Calculations on hexagonal Ti4AlC2Se (space group P-6m2) with AM05 (remark: doubtful: it includes the strain energy of another functional's geometry) yield a formation energy of -0.94 eV/atom.

With r2SCAN meta-GGA, we obtain for La2As (space group I4/mmm) a formation energy of -1.17 eV/atom.

With DFT-LDA, we obtain for rhombohedral Ga4Al3N3Sb4 (space group R3m) (remark: doubtful: it includes the strain energy of another functional's geometry) a formation energy of -0.10 eV/atom.

With r2SCAN meta-GGA, we obtain for rhombohedral calcium niobium oxide (Ca3Nb2O8) (space group R-3m) a formation energy of -3.15 eV/atom.

With GGA-PBEsol, we obtain for orthorhombic ordered NiGe1.5Si0.5 (space group Aem2) a formation energy of -0.27 eV/atom.

Calculations on monoclinic ordered Si0.75Ge0.25C (space group Cm) (Cm ordering, 42% unlike pairs) with r²SCAN+SOC (remark: doubtful: it includes the strain energy of another functional's geometry) yield a formation energy of -0.18 eV/atom.

Calculations on orthorhombic hafnium vanadium germanide (Hf4V2Ge5) (space group Ibam) with r²SCAN+rVV10 (remark: doubtful: it includes the strain energy of another functional's geometry) yield a formation energy of -0.69 eV/atom.

With r²SCAN+rVV10, we obtain for trigonal palladium vanadium molybdenum selenide (Pd2VMo2Se10) (space group P-3m1) (remark: doubtful: it includes the strain energy of another functional's geometry) a formation energy of -0.43 eV/atom.

Calculations on VPtAl (space group P63/mmc) with GGA-PBEsol yield a formation energy of -0.62 eV/atom.

Calculations on orthorhombic ordered CuIn0.5Al0.5Se2 (space group Aem2) with rev-vdW-DF2 (remark: doubtful: it includes the strain energy of another functional's geometry) yield a formation energy of -0.48 eV/atom.

Calculations on trigonal In3Al3P5Sb (space group P3m1) with PET-MAD-S 1.6 (machine-learned potential) yield a formation energy of -0.44 eV/atom.

Calculations on tetragonal ordered Mg0.5Cd0.5Y3Si2 (space group P4/mmm) with MACE-MPA-0 (machine-learned potential) yield a formation energy of -0.43 eV/atom.

Calculations on tetragonal lead magnesium sulfide (Pb2MgS3) (space group I4/mmm) with DFT-LDA (remark: doubtful: it includes the strain energy of another functional's geometry) yield a formation energy of -0.83 eV/atom.

With SevenNet-0 (machine-learned potential), we obtain for trigonal cesium zinc indium chloride (CsZnInCl6) (space group P312) a formation energy of -1.43 eV/atom.

Calculations on orthorhombic barium palladium germanide (BaPd3Ge) (space group Imma) with r²SCAN-L (remark: doubtful: it includes the strain energy of another functional's geometry) yield a formation energy of -0.62 eV/atom.

Calculations on tetragonal WV2CN2 (space group I4/mmm) with r2SCAN meta-GGA (remark: doubtful: it includes the strain energy of another functional's geometry) yield a formation energy of -0.60 eV/atom.

With vdW-DF2, we obtain for tetragonal cobalt platinum nickel silicide (CoPt2Ni3Si6) (space group P4mm) a formation energy of -0.16 eV/atom.

With GGA-PBEsol, we obtain for cubic Ta-Co-Cu compound TaCo2Cu (space group Fm-3m) a formation energy of -0.14 eV/atom.

Calculations on Ru2NiPtSi2 (space group P4/mmm) with HSE06 hybrid DFT yield a formation energy of -0.41 eV/atom.

With GGA-PBEsol, we obtain for monoclinic cobalt platinum palladium silicide (CoPtPd2Si4) (space group Pm) a formation energy of -0.67 eV/atom.

Calculations on trigonal CoAs2O6 (space group P-31m) with r2SCAN meta-GGA yield a formation energy of -1.37 eV/atom.

With RPA@r²SCAN, we obtain for trigonal Al2H2FBr3 (space group P3m1) a formation energy of -0.80 eV/atom.

Calculations on tetragonal Ti-Nb-Mo compound Ti2NbMo5 (space group P4/mmm) with SOGGA11 (remark: doubtful: it includes the strain energy of another functional's geometry) yield a formation energy of -0.09 eV/atom.

Calculations on monoclinic Cu2MnSiSSe3 (space group Cm) with DFT-LDA (remark: doubtful: it includes the strain energy of another functional's geometry) yield a formation energy of -0.28 eV/atom.